Calculated properties

Tl3InSb2Te2Se4 [P-3m1, trigonal] | r²SCAN (remark: without LO-TO splitting) | top zone-centre optical mode 180 cm⁻¹
ZnIn2Ga2As4Te [R3m, rhombohedral] | r²SCAN+rVV10 | B0 62 GPa